Calculations on tris(cyclopentadienyl)lanthanum adsorbed on a full inhibitor layer of (dimethylamino)trimethylsilane (bound by SiMe3(NMe2) + H* → SiC3H9* + C2H7N; 2.5 per nm²) on a-HfO2 with an OH site density of 6.7 sites/nm² (in-plane cell area 1.19 nm²) with r²SCAN+rVV10 (remark: not checked against measurements; one patch of a glass that a learned potential made) yield an energy of molecular adsorption, with negative values meaning bound of -1.13 eV.
With transition-state theory on optB88-vdW//r²SCAN+rVV10, we obtain for the reaction [C2H6N]* + Ru(EtCp)2 → EtCp* + [C2H6N]Ru(EtCp) (Ru(EtCp)2 = bis(ethylcyclopentadienyl)ruthenium) at a full inhibitor layer of (dimethylamino)trimethylsilane (bound by SiMe3(NMe2) → SiC3H9* + C2H6N*; 1.1 per nm²) on ruthenium (0001) surface with an ordered (2×2) oxygen adlayer in hcp hollows at 1/4 monolayer coverage (1.76 nm² supercell, gas pressure 10 Pa) (remark: not checked against measurements; a lower path may exist; a structure isn't fully relaxed; from a constrained structure, not a true saddle; with estimated vibrations) a log10 of the net rate per site in s⁻¹ at 150 °C, ignoring competing reactions of -29.5, a log10 of the net rate per site in s⁻¹ at 250 °C, ignoring competing reactions of -23.2 and a log10 of the net rate per site in s⁻¹ at 350 °C, ignoring competing reactions of -19.0.
With transition-state theory on optB88-vdW//r²SCAN+rVV10, we obtain for the reaction O-H* + Mn(iPr-amd)2 → O-Mn(iPr-amd)* + HiPr-amd (Mn(iPr-amd)2 = bis(N,N'-diisopropylacetamidinato)manganese) on methylated amorphous SiO2 with 2.8 Si-CH3/nm² and 1.4 OH/nm² (model of SiOCH) (1.45 nm² supercell, gas pressure 10 Pa) (remark: not checked against measurements; an upper limit; one patch of a glass that a learned potential made; the slab may have a lower form) an Arrhenius activation energy for desorption of the gaseous product at 250 °C of 1.69 eV and a log10 k_des (k_des in s⁻¹) for the gaseous product at 250 °C of 3.5.
Calculations on H2 adsorbed on a full inhibitor layer of trimethoxy(phenyl)silane (bound by SiPh(OMe)3 → SiC8H11O2* + CH3O*; 1.1 per nm²) on bare TiN(100) (1.78 nm² cell, gas at 10 Pa) with transition-state theory on rev-vdW-DF2//r²SCAN+rVV10 (remark: r2SCAN+rVV10 missed its lab check on layers' densities and losses) yield a log10 θeq of the intact molecule at 250 °C, neglecting reactions of -9.1.
With rev-vdW-DF2//r²SCAN+rVV10, we obtain for the reaction [C2H5S2]* + Ru(tmm)(CO)3 → [C2H5S2]Ru(tmm)(CO)2* + CO (Ru(tmm)(CO)3 = tricarbonyl(trimethylenemethane)ruthenium) at a full inhibitor layer of 1,2-ethanedithiol (bound by ethanedithiol + NH2* → C2H5S2* + NH3; 3.4 per nm²) on amorphous Si3N4 with 4.3 NH2 and 4.3 NH per nm² (1.16 nm² cell) (remark: not checked against measurements; an unconfirmed saddle; its edge-sharing tetrahedra may be unusually reactive; one patch of a glass that a learned potential made; the reference layer relaxed to a lower form; the slab has a lower form) an ETS relative to the separated reactants of 1.17 eV.
With optB88-vdW//r²SCAN+rVV10, we obtain for (diisopropylamino)silane adsorbed on a full inhibitor layer of aniline (bound by aniline → C6H6N* + ½ H2; 2.7 per nm²), less one molecule per cell, on bare W(110) surface (in-plane cell area 1.48 nm²) (remark: not checked against measurements) an energy of molecular adsorption, with negative values meaning bound of -3.24 eV.
Calculations on the reaction HfCp2Me2 → HfC11H13* + CH3* (HfCp2Me2 = bis(cyclopentadienyl)dimethylhafnium) at a full inhibitor layer of acetic acid (bound by AcOH → C2H3O2* + ½ H2; 6.7 per nm²), less one molecule per cell, on bare Cu(111) surface (in-plane cell area 1.48 nm²) with r²SCAN+rVV10 (remark: an unconfirmed saddle; the inhibitors move aside, over an unknown barrier) yield a reacting Hf–C bond distance at the saddle point of 2.65 Å, a reacting Hf–Cu bond distance at the saddle point of 3.94 Å and a reacting C–Cu bond distance at the saddle point of 2.21 Å.
With rev-vdW-DF2//r²SCAN+rVV10, we obtain for the reaction Ru(tmm)(CO)3 → Ru(tmm)(CO)2* + CO (Ru(tmm)(CO)3 = tricarbonyl(trimethylenemethane)ruthenium) at a full inhibitor layer of aniline (bound by aniline + OH* → C6H6N* + H2O; 4.3 per nm²) on a-InGaZnO4 with an OH site density of 6.9 sites/nm² (in-plane cell area 1.16 nm²) (remark: not checked against measurements; from a constrained structure, not a true saddle; one patch of a glass that a learned potential made; the slab has a lower form) an ETS relative to the separated reactants of 4.11 eV, an Ea from the adsorbed state of 4.56 eV and an inhibitor-induced shift in transition-state energy (inhibited minus uninhibited surface, each at its best site) of 3.19 eV.
With optB88-vdW//r²SCAN+rVV10, we obtain for the reaction O-H* + MoO2(acac)2 → O-MoO2(acac)* + Hacac (MoO2(acac)2 = bis(acetylacetonato)dioxomolybdenum) at a full inhibitor layer of (dimethylamino)trimethylsilane (bound by SiMe3(NMe2) + H* → SiC3H9* + C2H7N; 2.7 per nm²), less one molecule per cell, on a-Al2O3 with an OH site density of 7.2 sites/nm² (in-plane cell area 1.11 nm²) (remark: not checked against measurements; one patch of a glass that a learned potential made; the slab has a lower form) an ETS relative to the separated reactants of -0.90 eV, a reaction energy to the adsorbed products, relative to the separated reactants of -1.95 eV and a reaction energy from the separated reactants to the separated products of -0.91 eV.
With transition-state theory on optB88-vdW//r²SCAN+rVV10, we obtain for the reaction [C6H13S]* + MoCl5 → Cl* + [C6H13S]MoCl4* at a full inhibitor layer of hexanethiol (bound by HexSH → C6H13S* + ½ H2; 5.9 per nm²), less one molecule per cell, on bare Mo(110) surface (1.54 nm² supercell, gas pressure 10 Pa) (remark: not checked against measurements; from a constrained structure, not a true saddle; the adsorbed precursor is ionized, so this holds only at about one per cell; the reference layer relaxed to a lower form; the separated products may be too high; the top may be a constrained point on the way into the layer; with estimated vibrations) a log10 of the net rate per site in s⁻¹ at 250 °C, ignoring competing reactions of 1.8, a log10 of the net rate per site in s⁻¹ at 400 °C, ignoring competing reactions of 2.7 and a log10 of the net rate per site in s⁻¹ at 550 °C, ignoring competing reactions of 2.1.
With transition-state theory on rev-vdW-DF2//r²SCAN+rVV10, we obtain for MoO2Cl2 adsorbed on Si(100)-(2×1), with one NH2 and one H on each dimer, and every NH2 on the same side of the row (1.18 nm² cell, gas at 10 Pa) (remark: not checked against measurements) a log10 θeq of the intact molecule at 250 °C, neglecting reactions of -5.5.
With ωB97M-V//r²SCAN+rVV10, we obtain for the reaction N-H* + Hf(OtBu)4 → N-Hf(OtBu)3* + tBuOH (Hf(OtBu)4 = tetrakis(tert-butoxo)hafnium) on amorphous Si2N2O surface model with NH2, OH and NH groups at respective areal densities of 1.7, 3.4 and 3.4 nm⁻² (in-plane cell area 1.18 nm²) (remark: r2SCAN+rVV10 missed its lab check on barriers; a lower, reacted state exists; crowded by its periodic images; its edge-sharing tetrahedra may be unusually reactive; one patch of a glass that a learned potential made; the slab has a lower form) an Ea from the adsorbed state of 0.78 eV.
Calculations on the reaction HfCp(OMe)3 → Hf(OMe)3* + C5H5* (HfCp(OMe)3 = (cyclopentadienyl)trimethoxohafnium) on non-crystalline RuO2 skin on Ru(0001) carrying 3.8 OH groups per nm² (native oxide of ruthenium, modelled) (in-plane cell area 1.57 nm²) with rev-vdW-DF2//r²SCAN+rVV10 (remark: r2SCAN+rVV10 missed its lab check on barriers; a lower path may exist; includes a change of the surface's moments; includes a rearrangement of the surface; its electronic state is in doubt; one patch of a glass that a learned potential made) yield an Ea from the adsorbed state of 1.55 eV.
With transition-state theory on optB88-vdW//r²SCAN+rVV10, we obtain for bis(cyclopentadienyl)cobalt adsorbed on a full inhibitor layer of butanethiol (bound by BuSH → C4H9S* + ½ H2; 6.1 per nm²), less one molecule per cell, on bare Co(0001) surface (1.47 nm² supercell, gas pressure 10 Pa) (remark: not checked against measurements; its electronic state is in doubt; with estimated vibrations) a log10 θeq of the intact molecule at 250 °C, neglecting reactions of -6.8.